Simulation summary

gas-phase reaction TiCp2(NMe2)2 → TiCp2(NMe2) + NMe2; ωB97M-V//PBE0-D3(BJ) (remark: not checked against measurements); bond dissociation enthalpy (BDE) at 298 K 156.8 kJ/mol; ΔG (298 K, 1 bar) 97 kJ/mol; ΔG (500 K, 1 bar) 57 kJ/mol; ΔG (700 K, 1 bar) 18 kJ/mol
the gas-phase reaction Se(nPr)Cl → SeCl + nPr; PBE0-D3(BJ); bond dissociation enthalpy (BDE) at 298 K 253.9 kJ/mol; reaction entropy change at 298 K, 1 bar 170 J/(mol K)
gas-phase reaction InHMe2 → InMe2 + H; ωB97M-V//PBE0-D3(BJ) (remark: not checked against measurements); bond dissociation enthalpy (BDE) at 298 K 301.2 kJ/mol; ΔG (298 K, 1 bar) 266 kJ/mol; ΔG (500 K, 1 bar) 242 kJ/mol; ΔG (700 K, 1 bar) 218 kJ/mol
gas-phase reaction TiCp2Et2 → TiCp2Et + Et; r2SCAN-D4//PBE0-D3(BJ); bond dissociation enthalpy (BDE) at 298 K 152.1 kJ/mol
gas-phase reaction Ti(OH)(OMe)3 → Ti(OMe)3 + OH; ωB97M(2)//PBE0-D3(BJ) (remark: not checked against measurements); bond dissociation enthalpy (BDE) at 298 K 438.4 kJ/mol
gas-phase reaction GeH3(SiH3) → GeH2(SiH3) + H; r2SCAN-D4//PBE0-D3(BJ); bond dissociation enthalpy (BDE) at 298 K 331.4 kJ/mol
the gas-phase reaction Bi(NMe2)2 → Bi(NMe2) + NMe2; PBE0-D3(BJ) (remark: not checked against measurements; a ground state's spin is unsure); bond dissociation enthalpy (BDE) at 298 K 126.6 kJ/mol; reaction entropy change at 298 K, 1 bar 184 J/(mol K)
gas-phase reaction InCl2(NEt2) → InCl(NEt2) + Cl; ωB97M(2)//PBE0-D3(BJ) (remark: not checked against measurements); bond dissociation enthalpy (BDE) at 298 K 370.3 kJ/mol